With HSE06, we obtain for Ca2Al2O5 [Ima2] a theoretical E_gap of 5.30 eV.

With r2SCAN, we obtain for Fe2Mn3Si3 [#193] a magnetic moment of 1.61 μB/atom.

Calculations on Pd5PbAs [P4/mmm] with r2SCAN yield an orientationally averaged coefficient of linear thermal expansion αL at 300 K from fully quasiharmonic r²SCAN calculations of 15.8 10⁻⁶/K and a fraction of the positive contribution to thermal expansion canceled by modes with negative Grüneisen parameters at 300 K (r2SCAN) of 0.00 %.

With r2SCAN, we obtain for Ti2SiN [P63/mmc] a cell volume per atom of 12.2 Å^3/atom.